Calculated properties

## reaction MoCp(CO)(NO)* → MoCp(CO)* + NO* on Mo(110)
harmonic transition-state theory on optB88-vdW//rev-vdW-DF2 results
remark: the same calculation in rev-vdW-DF2 missed its lab check on barriers; close to its periodic image, so may depend on the cell's size; an earlier saddle may be higher
log10(k_rev/s⁻¹) at 300 °C, per site at unit coverages: 9.6

## the reaction H2O* → OH* + H* on Ru(0001) precovered with 1.9 (EtCp) per nm², 1.59 nm² cell
harmonic transition-state theory on RPBE//rev-vdW-DF2 results
log10(k_rev/s⁻¹) at 300 °C, per site at unit coverages: 3.6

## SiI₃N(CH₃)₂* dissociation to N(CH₃)₂* and SiI₃* on the Si termination of ZrSi₂(021) (c < a < b setting)
harmonic transition-state theory on RPBE//rev-vdW-DF2 results
remark: the path may rise further; only an estimate, as no saddle converged
log10(k_rev/s⁻¹) at 300 °C, per site at unit coverages: 4.5
log10 of the probability of reaction per surface impingement from the gas at 300 °C: -10.1

## the reaction TiBr4* + SiH3* → TiBr3* + SiH3Br* on Si-terminated TiSi(210) (axes b < c < a)
harmonic transition-state theory on rev-vdW-DF2 results
remark: this method missed its lab check on barriers
log10(k_rev/s⁻¹) at 300 °C, per site at unit coverages: 5.2

## the reaction Al(CH3)3Cl* + TiCpCl2* → Ti(CH3)CpCl2* + Al(CH3)2Cl* on Al-terminated Al3Ti(110)
harmonic transition-state theory on rev-vdW-DF2 results
remark: this method missed its lab check on barriers; an adsorbate has partly split; only an estimate, as no saddle converged
log10(k_rev/s⁻¹) at 300 °C, per site at unit coverages: 3.9

## SiH₃N(CH₃)₂* dissociation to SiH₂N(CH₃)₂* + H* over the hexagonal MoSi₂(101̄1) surface with Si termination
harmonic transition-state theory on optB88-vdW//rev-vdW-DF2 results
remark: the same calculation in rev-vdW-DF2 missed its lab check on barriers; the surface itself rearranges
log10(k_rev/s⁻¹) at 300 °C, per site at unit coverages: -2.3

## reaction dmap* → CH3N(CH3)CH2C(CH3)O* + H* on Ni/Si-terminated NiSi(111) precovered with 10.4 O per nm², 1.16 nm² cell, dmap: 1-dimethylamino-2-propoxide
harmonic transition-state theory on rev-vdW-DF2 results
remark: this method missed its lab check on clean surfaces' barriers; the surface itself rearranges; the layer rearranges into a lower form than its reference; the layer has a lower arrangement that the search missed; the search may have missed a lower arrangement of the layer; may include a further rebuilding of the surface; may be too fast, as any rise to the separated fragments isn't counted
log10(k_rev/s⁻¹) at 300 °C, per site at unit coverages: -1.2

## reaction C2H4* → 2 CH2* on Al-terminated γ-TiAl(110)
harmonic transition-state theory on RPBE//rev-vdW-DF2 results
log10(k_rev/s⁻¹) at 300 °C, per site at unit coverages: -3.5
log10 of the probability of reaction per surface impingement from the gas at 300 °C: -16.0

## the reaction Al(dmap)Cl2* → Al(dmap)Cl* + Cl* on Al/Ni-terminated NiAl(110), dmap: 1-dimethylamino-2-propoxide
harmonic transition-state theory on optB88-vdW//rev-vdW-DF2 results
remark: the same calculation in rev-vdW-DF2 missed its lab check on barriers; the saddle has no imaginary mode on a rigid slab
log10(k_rev/s⁻¹) at 300 °C, per site at unit coverages: 13.1
log10 of the probability of reaction per surface impingement from the gas at 300 °C: 0.0

## the reaction Rh(acac)3* → Rh(CH3C(O)CHC(CH2)O)(acac)2* + H* on Rh(111) precovered with 23.5 B per nm², 1.57 nm² cell, acac: acetylacetonate
harmonic transition-state theory on rev-vdW-DF2 results
remark: this method missed its lab check on clean surfaces' barriers; the surface itself rearranges; the layer rearranges into a higher form than its reference, and a lower one may exist; the layer has a lower arrangement that the search missed; the search may have missed a lower arrangement of the layer
log10(k_rev/s⁻¹) at 300 °C, per site at unit coverages: -18.6

## NH₃* + Cl* → NH₂* + HCl* on Si-terminated CoSi₂(111)
harmonic transition-state theory on optB88-vdW//rev-vdW-DF2 results
remark: the same calculation in rev-vdW-DF2 missed its lab check on barriers
log10(k_rev/s⁻¹) at 300 °C, per site at unit coverages: 10.0

## surface reaction hfac(ads) + H₂O(ads) → Hhfac(ads) + OH(ads) on Cu(111), Hhfac: hexafluoroacetylacetone (enol), hfac: hexafluoroacetylacetonate
harmonic transition-state theory on RPBE//rev-vdW-DF2 results
log10(k_rev/s⁻¹) at 300 °C, per site at unit coverages: 3.4

## the reaction SiBr2I* → SiBr2* + I* on Si-terminated C49-TiSi2(021) (axes a < c < b)
harmonic transition-state theory on r²SCAN+rVV10//rev-vdW-DF2 results
remark: the same calculation in rev-vdW-DF2 missed its lab check on barriers; a lower path, on which other bonds change too, may exist; the barrier may be far too high, as the path may not begin at the reactant's lowest pose
log10(k_rev/s⁻¹) at 300 °C, per site at unit coverages: 2.5

## Mo(NH)(CO)₄* dissociation to Mo(CO)₄* + NH* on β-Mo₂N(001) (Mo/N termination)
harmonic transition-state theory on rev-vdW-DF2 results
remark: this method missed its lab check on barriers; a bond is so stretched that an adsorbate may be little more than its pieces; a ligand is bound by another atom than usual
log10(k_rev/s⁻¹) at 300 °C, per site at unit coverages: 6.8

## loss of one I atom from adsorbed SiFI to the surface, forming SiF* and I*, on Si-terminated TaSi₂(101̄2)
harmonic transition-state theory on r²SCAN+rVV10//rev-vdW-DF2 results
remark: the same calculation in rev-vdW-DF2 missed its lab check on barriers; the surface itself rearranges
log10(k_rev/s⁻¹) at 300 °C, per site at unit coverages: 4.1

## reaction BC* → B* + C* on Al/Sc-terminated Al3Sc(111)
harmonic transition-state theory on RPBE//rev-vdW-DF2 results
remark: the surface itself rearranges; an adsorbed atom has sunk below the surface
log10(k_rev/s⁻¹) at 300 °C, per site at unit coverages: 6.6

## reaction Al(acac)(CH3)* → Al(acac)* + CH3* on Al-terminated θ-CuAl2(001) precovered with 10.9 O per nm², 1.46 nm² cell, acac: acetylacetonate
harmonic transition-state theory on RPBE//rev-vdW-DF2 results
remark: the surface itself rearranges; the layer rearranges into a lower form than its reference; an adsorbed state may be short-lived; the layer has a lower arrangement that the search missed; the barrier may be too high, as the path starts above the reactants' lowest state; counts from the reactant's rearranged layer; the top may be too high, as its layer is in a higher form than the reactant's; may include a further rebuilding of the surface; the path may rise further; only an estimate, as no saddle converged
log10(k_rev/s⁻¹) at 300 °C, per site at unit coverages: -20.0

## reaction NbH3Cp2* → NbH3(Cp)* + (Cp)* on Si-terminated NbSi2(10-12)
harmonic transition-state theory on RPBE//rev-vdW-DF2 results
remark: the surface itself rearranges
log10(k_rev/s⁻¹) at 300 °C, per site at unit coverages: -2.7

## the reaction CHCHC* → CHC* + CH* on Si-terminated PtSi(011) (axes b < a < c)
harmonic transition-state theory on rev-vdW-DF2 results
remark: this method missed its lab check on barriers; the surface itself rearranges
log10(k_rev/s⁻¹) at 300 °C, per site at unit coverages: 1.0

## elementary step SiH₃I* → SiH₂I* + H* at the Si/Ti-terminated (0001) surface of Ti₅Si₃
harmonic transition-state theory on RPBE//rev-vdW-DF2 results
remark: its magnetic state may differ from rev-vdW-DF2's; the program warned about an electronic state; the barrier may be too low, as DFT didn't follow the whole path; it probably has a faster way to split
log10(k_rev/s⁻¹) at 300 °C, per site at unit coverages: 1.4
log10 of the probability of reaction per surface impingement from the gas at 300 °C: 0.0

## Ta(CH₃)₃Cl₂(a) + Al(a) → Ta(CH₃)₃Cl(a) + AlCl(a) on Al₃Ta(110) (Al-terminated)
harmonic transition-state theory on RPBE//rev-vdW-DF2 results
remark: the path may rise further; only an estimate, as no saddle converged
log10(k_rev/s⁻¹) at 300 °C, per site at unit coverages: 3.1

## elementary step AlI₃* → AlI₂* + I* at the Al/Co-terminated (110) surface of CoAl
harmonic transition-state theory on RPBE//rev-vdW-DF2 results
remark: a bond is so stretched that an adsorbate may be little more than its pieces; it probably has a faster way to split
log10(k_rev/s⁻¹) at 300 °C, per site at unit coverages: 6.2

## SiH₃N(CH₃)₂* dissociation to N(CH₃)₂* + SiH₃* on NiSi₂(111)-Si
harmonic transition-state theory on RPBE//rev-vdW-DF2 results
remark: only an estimate, as no saddle converged
log10(k_rev/s⁻¹) at 300 °C, per site at unit coverages: 1.5
log10 of the probability of reaction per surface impingement from the gas at 300 °C: -10.4

## reaction CH3* → CH2* + H* on Al-terminated RuAl(100) precovered with 5.6 CH3 per nm², 1.07 nm² cell
harmonic transition-state theory on optB88-vdW//rev-vdW-DF2 results
remark: the same calculation in rev-vdW-DF2 missed its lab check on clean surfaces' barriers
log10(k_rev/s⁻¹) at 300 °C, per site at unit coverages: 4.2

## elementary step AlHCl* → AlH* + Cl* at the Al/Ir-terminated (110) surface of IrAl
harmonic transition-state theory on optB88-vdW//rev-vdW-DF2 results
remark: the same calculation in rev-vdW-DF2 missed its lab check on barriers
log10(k_rev/s⁻¹) at 300 °C, per site at unit coverages: 11.8